First-principles data

formula; symmetry; case; functional; remark; defect formation energy [eV]
Ge3Si3N8; P-6; neutral N vacancy (next to 3 Si), 28-atom cell, from the pure elements; PBEsol+D3(BJ); doubtful: it includes the strain energy of another functional's geometry; 6.11
AlB2-type NbB2; P6/mmm; neutral Nb vacancy, 24-atom cell, Nb-rich; MACE-MPA-0 (machine-learned potential); -; 3.33
In2GaAlO6; R3, #146; V_O[0] defect (next to 1 Al and 1 Ga), 40 atoms per supercell, pure elements as reference; DFT (LDA); doubtful: it includes the strain energy of another functional's geometry; 5.28
ScInAl2N4; I-4, #82; Sc_In[0] defect, 32 atoms per supercell, pure elements as reference; DFT (LDA); doubtful: it includes the strain energy of another functional's geometry; -3.26
Pb2CdS2Se; P3m1, #156; S_Se[0] defect, 24 atoms per supercell, pure elements as reference; DFT (PBEsol); -; -0.04
InAl2N3; Cm, #8; V_N[0] defect (site 5 of 6), 36 atoms per supercell, pure elements as reference; DFT (PBE); -; 4.12
InAlO3; P63/mmc; neutral Al interstitial, 30-atom cell, from the pure elements; MACE-MPA-0 (machine-learned potential); -; 3.09
Si5C; Imm2, #44; V_C[0] defect, Si-rich limit, 30-atom supercell; DFT (PBEsol); -; 1.66
Zr3CN2; P-3m1, #164; N_C[0] defect, 36 atoms per supercell, pure elements as reference; AM05; doubtful: it includes the strain energy of another functional's geometry; -1.90
NbW2MoS8; P-6m2, #187; S_W[0] defect, 36 atoms per supercell, pure elements as reference; rVV10; -; 5.64
AlB2P3; P3m1, #156; V_Al[0] defect, 24 atoms per supercell, pure elements as reference; DFT (PBEsol); -; 1.32
Al3GaSb3Bi; Pmm2; neutral Sb-on-Bi antisite, 32-atom cell, from the pure elements; DFT (PBEsol); -; -0.46
B2 cesium iodide; -; V_I[0] defect, Cs-rich limit, 32-atom supercell; PET-OMat-S (machine-learned potential); -; -0.11
TaNb4N5; P-6m2, #187; V_Ta[0] defect, 40 atoms per supercell, pure elements as reference; DFT (PBE); doubtful: it includes the strain energy of another functional's geometry; 3.21
CoNi3Si8; Pmmm, #47; Co_Ni[0] defect (site 1 of 2), 24 atoms per supercell, pure elements as reference; PET-OMat-S (machine-learned potential); -; -0.41
full-Heusler LiPd2Ge; -; V_Ge[0] defect, 32 atoms per supercell, pure elements as reference; DFT (PBEsol); -; 2.35